Task: estimate the LAK on r2SCAN geometries result for a Ga atom (bonded to 4 O at 1.81 to 1.89 Å) in amorphous Ga2O3 (defect-free, quenched sample 7) (remark: such values missed their lab check; a learned potential made the glass).
Answer: ⁷¹Ga C_Q 20.4 MHz

Task: estimate the HSE06 on r2SCAN geometries result for a Ga atom (bonded to 4 O; 3.43 Å from the defect) at interstitial H (charge +1; as a hydroxyl; nearest metals Ga at 2.4 Å, Ga at 2.7 Å, Ga at 2.7 Å, Ga at 3.4 Å and In at 3.5 Å) in amorphous 2:3:1 indium-gallium-zinc oxide (remark: such values missed their lab check; a learned potential made the glass).
Answer: ⁷¹Ga C_Q 25.4 MHz